Crystal, System, Theory, Remark, Result
SiCl4 adsorbed on amorphous Si3N4 with 4.3 F and 4.3 NH per nm², "coverage 0.86 per nm², intact", r2SCAN+rVV10, "one small patch, and a learned potential made the glass; the surface is metastable, as it has a lower form", deformation energy of the surface 0.00 eV; deformation energy of the adsorbate 0.00 eV; interaction energy of the deformed adsorbate and surface -0.47 eV; nonlocal dispersion term of the adsorption energy -0.34 eV; zero-point energy change on adsorption 0.01 eV; highest harmonic wavenumber of the adsorbate 618 cm-1
"O3 adsorbed on a-Si2N2O (1.7 NH2 nm⁻², 3.4 OH nm⁻², 3.4 NH nm⁻²)", "adsorbed as the whole molecule, 0.85 per square nanometre", r2SCAN+rVV10, "the gap nearly closes, so it's sensitive to the cell and method; one small patch, and a learned potential made the glass; the surface is metastable, as it has a lower form; at best metastable, as a reacted form is lower in r2SCAN+rVV10", deformation energy of the surface 0.03 eV; deformation energy of the adsorbate 0.02 eV; interaction energy of the deformed adsorbate and surface -0.59 eV; nonlocal dispersion term of the adsorption energy -0.19 eV; zero-point energy change on adsorption 0.03 eV; highest harmonic wavenumber of the adsorbate 1154 cm-1
"SiH3 on clean NiSi(010) (Pnma setting, b the shortest axis)", "adsorbed as the whole molecule, 0.89 per square nanometre", r2SCAN+rVV10, "the thin slab distorts; the surface is metastable, as it has a lower form; at best metastable, as a reacted form is lower in r2SCAN+rVV10", deformation energy of the surface 0.43 eV; deformation energy of the adsorbate 0.55 eV; interaction energy of the deformed adsorbate and surface -3.72 eV; nonlocal dispersion term of the adsorption energy -0.22 eV; zero-point energy change on adsorption 0.09 eV; highest harmonic wavenumber of the adsorbate 2171 cm-1
NF3 on the bare tungsten (110) surface, "adsorbed as the whole molecule, 0.88 per square nanometre", r2SCAN+rVV10, "at best metastable, as a reacted form is lower in r2SCAN+rVV10", deformation energy of the surface 0.05 eV; deformation energy of the adsorbate 0.01 eV; interaction energy of the deformed adsorbate and surface -0.58 eV; nonlocal dispersion term of the adsorption energy -0.26 eV; zero-point energy change on adsorption 0.00 eV; highest harmonic wavenumber of the adsorbate 792 cm-1
"B2H6 on O-precovered Ru(0001) (quarter monolayer, hcp hollows, 2×2 periodicity)", "adsorbed as the whole molecule, 0.99 per square nanometre", r2SCAN+rVV10, "at best metastable, as a reacted form is lower in r2SCAN+rVV10", deformation energy of the surface 0.04 eV; deformation energy of the adsorbate 0.19 eV; interaction energy of the deformed adsorbate and surface -1.10 eV; nonlocal dispersion term of the adsorption energy -0.31 eV
CHF3 on the bare rhodium (111) surface, "adsorbed as the whole molecule, 1.01 per square nanometre", r2SCAN+rVV10, -, deformation energy of the surface 0.00 eV; deformation energy of the adsorbate 0.00 eV; interaction energy of the deformed adsorbate and surface -0.30 eV; nonlocal dispersion term of the adsorption energy -0.20 eV; zero-point energy change on adsorption 0.01 eV; highest harmonic wavenumber of the adsorbate 3047 cm-1
hexafluorobutadiene adsorbed on amorphous HfO2 with 6.7 OH per nm², "coverage 0.84 per nm², intact", r2SCAN+rVV10, "one small patch, and a learned potential made the glass", deformation energy of the surface 0.03 eV; deformation energy of the adsorbate 0.08 eV; interaction energy of the deformed adsorbate and surface -0.97 eV; nonlocal dispersion term of the adsorption energy -0.56 eV
"Si(NMe2)4 adsorbed on hydroxylated α-Al2O3(0001), with 15.3 bridging OH per nm²", "adsorbed as the whole molecule, 0.73 per square nanometre", r2SCAN+rVV10, -, deformation energy of the surface 0.06 eV; deformation energy of the adsorbate 0.28 eV; interaction energy of the deformed adsorbate and surface -1.23 eV; nonlocal dispersion term of the adsorption energy -0.63 eV